Computed values

RPBE//r²SCAN+rVV10 gives the reaction Hf* + 4 F* + 3 Hacac(g) → Hf vacancy + HfF(acac)3(g) + 3 HF(g) at a top Hf atom (originally bonded to 6 F; already out on the surface, 6.3 Å from its lattice site) on F-terminated m-HfO₂(1̄11) (18.3 F nm⁻²) (in a rebuilt form of the surface, 1.31 nm² cell) (remark: r2SCAN+rVV10 missed its lab check on which materials etch; the surface has many rebuilt forms, and lower ones may exist; the surface is metastable, as it has a lower form) a ΔE_overall per atom removed of 1.88 eV.

rev-vdW-DF2//r²SCAN+rVV10 predicts that the reaction Hf* + 4 F* + 4 CF3COOH(g) → Hf vacancy + Hf(CF3COO)4(g) + 4 HF(g) at a top Hf atom (originally bonded to 6 F) on HfF4(100) (1.52 nm² cell) (remark: r2SCAN+rVV10 missed its lab check on which materials etch) has a ΔE_overall per atom removed of 3.61 eV.